Calculated properties

Hf2Co6B (P4/mmm), Zr substituting for Hf, 1 in 8 by r2SCAN+rVV10 → substitution energy 0.21 eV
HgZn5S4Te2 (#146), Cl at the S position (ClS) (site 1 of 2), 1 in 8 by DFT (PBEsol) → substitution energy 0.53 eV
WB (#15), S at the B position (SB), 1 in 14 by DFT (r2SCAN) → substitution energy 4.45 eV
HfTaSn2S8 (#12), Ge at the Sn position (GeSn), 1 in 4 by HSE06+D3(BJ) → substitution energy 0.63 eV
Sn3PtS7Se (#8), Sb at the S position (SbS) (site 4 of 5), 1 in 14 by rSCAN (remark: doubtful: it includes the strain energy of another functional's geometry) → substitution energy 1.62 eV
A15 Nb3Al, Co at the Nb position (CoNb), 1 in 24 by r2SCAN+rVV10 → substitution energy 0.38 eV
Ba2Pt5Si (#107), Pb at the Si position (PbSi), 1 in 4 by PET-MAD-S 1.6 (machine-learned potential) → substitution energy 2.13 eV
Cd4HgS3Te2 (Cm), Se substituting for Te (next to 2 Cd and 2 Hg), 1 in 6 by optB86b-vdW (remark: doubtful: it includes the strain energy of another functional's geometry) → substitution energy -0.32 eV
CaZn2Sb2 (#38), P at the Sb position (PSb) (8-fold site), 1 in 12 by hybrid DFT (HSE06) (remark: doubtful: it includes the strain energy of another functional's geometry) → substitution energy -0.10 eV
tetragonal WO3 (#130), Te at the W position (TeW), 1 in 8 by hybrid DFT (HSE06) → substitution energy 6.15 eV
La2Ni3MnGe4 (#115), In at the Ge position (InGe) (site 1 of 3), 1 in 16 by DFT (r2SCAN) → substitution energy 0.77 eV
MgLaSn (P-62m), Zr substituting for La, 1 in 9 by PET-OMat-S (machine-learned potential) → substitution energy 1.46 eV
InAl5N3P3 (#156), Si at the N position (SiN) (site 1 of 3), 1 in 12 by TM → substitution energy 3.92 eV
Hf6RhSn2 (#189), Nb at the Hf position (NbHf) (13-fold site), 1 in 18 by DFT (r2SCAN) → substitution energy 0.46 eV
GeGa2O4 (Ama2), Al substituting for Ga, 1 in 12 by PET-OMat-S (machine-learned potential) → substitution energy -2.91 eV
InBi (#129), As at the Bi position (AsBi), 1 in 16 by DFT-LDA (remark: doubtful: it includes the strain energy of another functional's geometry) → substitution energy 0.14 eV
Sn2Si3C2Ge3 (#5), Al at the Sn position (AlSn), 1 in 6 by hybrid DFT (HSE06) (remark: doubtful: it includes the strain energy of another functional's geometry) → substitution energy -0.33 eV
CrCoGe (#194), Si at the Ge position (SiGe), 1 in 12 by rVV10 (remark: doubtful: it includes the strain energy of another functional's geometry) → substitution energy -0.68 eV
CsNpCuS3 (#63), Co at the Cu position (CoCu), 1 in 6 by hybrid DFT (HSE06) (remark: doubtful: it includes the strain energy of another functional's geometry) → substitution energy 0.07 eV
RhPt2CuAl8 (P422), Pd substituting for Pt (next to 8 Al and 2 Cu), 1 in 4 by DFT (PBEsol) → substitution energy 0.52 eV
NpOSe (#129), P at the Se position (PSe), 1 in 8 by DFT (PBEsol) → substitution energy 1.59 eV
Pt3CuAl8 (#12), Pb at the Pt position (PbPt) (site 2 of 2), 1 in 9 by TM (remark: doubtful: it includes the strain energy of another functional's geometry) → substitution energy 3.17 eV
AgInSeTe (#160), As at the Te position (AsTe), 1 in 7 by hybrid DFT (HSE06) → substitution energy 0.96 eV
Ti2Rh (I4/mmm), Li substituting for Rh, 1 in 9 by DFT (PBEsol) → substitution energy 2.26 eV
Sr2HfSnO6 (#14), Sc at the Hf position (ScHf), 1 in 4 by DFT (r2SCAN) (remark: doubtful) → substitution energy 3.09 eV
TlSnGaF6 (#143), Ag at the Sn position (AgSn), 1 in 6 by DFT (PBEsol) → substitution energy 3.16 eV
Ba2CaRuO6 (#225), Cd at the Ca position (CdCa), 1 in 4 by DFT (r2SCAN) (remark: not the ground state) → substitution energy 4.39 eV
Ni6In2SnSb (#3), Pb at the In position (PbIn) (site 2 of 2), 1 in 6 by PET-OMat-S (machine-learned potential) → substitution energy 0.41 eV
BaYAgTe3 (#63), Bi at the Te position (BiTe) (3-fold site), 1 in 18 by TM (remark: doubtful: it includes the strain energy of another functional's geometry) → substitution energy 2.15 eV
SrWO4 (#15), Sc at the Sr position (ScSr), 1 in 4 by hybrid DFT (HSE06) (remark: doubtful: it includes the strain energy of another functional's geometry) → substitution energy 1.76 eV
zinc blende BeSe, Cr at the Be position (CrBe), 1 in 27 by hybrid DFT (HSE06) (remark: doubtful: it includes the strain energy of another functional's geometry) → substitution energy 1.69 eV
Ta2Nb3CN4 (P-6m2), B substituting for N (next to 3 Nb and 3 Ta), 1 in 16 by DFT (PBEsol) → substitution energy 3.51 eV